compound & space group & case & functional & result & observed \\
\hline
orthorhombic Ag2 Au1 & Immm, No. 71 & - & GGA-PBEsol & average DOS within approximately ±0.2 eV of the Fermi level 0.264 states/eV per atom; mean magnitude of the group velocity on the Fermi surface 11.53 10⁵ m/s; intraband plasma frequency ω$_{p}$ (isotropic average) 8.153 eV; product of resistivity and electron mean free path, averaged over directions 9.816 10⁻¹⁶ Ω m² & - \\
tetragonal As1 In2 N1 & P4/mmm, No. 123 & at 4 GPa & GGA-PBEsol & average DOS within approximately ±0.2 eV of the Fermi level 0.422 states/eV per atom; mean magnitude of the group velocity on the Fermi surface 5.548 10⁵ m/s & - \\
trigonal As2 Mo1 Nb1 & P3m1, No. 156 & - & r²SCAN & average DOS within approximately ±0.2 eV of the Fermi level 0.517 states/eV per atom & - \\
orthorhombic Co1 Fe1 Ni1 & Imm2, No. 44 & - & GGA-PBEsol & average DOS within approximately ±0.2 eV of the Fermi level 1.127 states/eV per atom; mean magnitude of the group velocity on the Fermi surface 2.488 10⁵ m/s; spin polarization ratio near the Fermi energy -66.34 %; Hill-averaged shear modulus G$_{H}$ 92.65 GPa; isotropic Young's modulus in the Voigt–Reuss–Hill (VRH) scheme 243.7 GPa; max. atomic spin moment m$_{s}$ 2.531 μB & Co1 Fe1 Ni1 (Fm-3m): shear modulus 60 GPa (polycrystal); Co1 Fe1 Ni1 (fcc, Fm-3m): Young's modulus 162.3 GPa (tensile test) \\
orthorhombic Ga3 Si4 Zn1 & Imm2, No. 44 & - & LDA & average DOS within approximately ±0.2 eV of the Fermi level 0.389 states/eV per atom & - \\
ZnAg3 & Pm-3m & - & rMS-RPBEl & average DOS within approximately ±0.2 eV of the Fermi level 0.269 states/eV per atom; mean magnitude of the group velocity on the Fermi surface 12.50 10⁵ m/s & - \\
Ba2As & I4/mmm & - & r²SCAN & average DOS within approximately ±0.2 eV of the Fermi level 0.541 states/eV per atom & - \\
orthorhombic C3 Si2 Sn3 & Fmm2, No. 42 & - & r2SCAN+SOC & average DOS within approximately ±0.2 eV of the Fermi level 0.509 states/eV per atom & - \\
tetragonal Cu1 Fe1 N1 & P4/nmm, No. 129 & at 12 GPa & r²SCAN & average DOS within approximately ±0.2 eV of the Fermi level 0.508 states/eV per atom; spin polarization ratio near the Fermi energy -16.72 %; max. atomic spin moment m$_{s}$ 3.010 μB & - \\
trigonal Hf2 Te6 Ti1 & P-3m1, No. 164 & -2% biaxial strain in the (0001) plane & HSE12s+SOC & average DOS within approximately ±0.2 eV of the Fermi level 0.242 states/eV per atom & - \\
Heusler YAg$_{2}$In & - & - & HSE06 & average DOS within approximately ±0.2 eV of the Fermi level 0.280 states/eV per atom; mean magnitude of the group velocity on the Fermi surface 8.674 10⁵ m/s & - \\
orthorhombic ordered Zr$_{0.5}$Ti$_{0.5}$TaB$_{2}$ & Pmm2, No. 25 & - & HSE06 & average DOS within approximately ±0.2 eV of the Fermi level 0.269 states/eV per atom & - \\